Q: What does PBEsol give for Cu2HgSnSe3S [Cm]?
A: The formation energy referenced to the I-42m phases of Cu2HgSnSe4 and Cu2HgSnS4 is 1.569 meV atom⁻¹.